Crystal & Space group & System & Functional & Result \\
\hline
ZnAs$_{6}$ & Cm, #8 & - & HSE06 & theoretical direct gap E$_{g}$^dir 0.64 eV; ρ 4.46 g/cm3; decomposition energy (negative if stable) 61 meV per atom \\
InYS$_{2}$ & R$\bar{3}$m, #166 & - & r2SCAN & atomic volume 25.8 Å^3/atom \\
(110) Mg$_{4}$B$_{6}$O$_{12}$Te surface & I$\bar{4}$3m, #217 & - & r2SCAN & surface energy 1.09 J/m2 \\
AlGaOs$_{3}$Si$_{3}$ & P$\bar{1}$, #2 & temperature: 300 & Boltzmann equation in PET-MAD, on a structure that the potential relaxed and DFT didn't & average lattice thermal conductivity at 300 K from the Boltzmann transport equation with a machine-learned potential 8.58 W m-1 K-1; MLIP-BTE lattice thermal conductivity κ$_{L}$ in the best-conducting direction at 300 K 9.65 W m-1 K-1; smallest eigenvalue of κ$_{lat}$ (ML potential, phonon BTE, T = 300 K) 7.37 W m-1 K-1; anisotropy factor κ$_{lat}$(max)/κ$_{lat}$(min) at T = 300 K from the BTE with MLIP force constants 1.31; κ$_{L}$,avg (300 K, isotopically pure, BTE, MLIP) 8.66 W m-1 K-1; mean relative phonon linewidth at 300 K (BTE, machine-learning potential) 1.08 % \\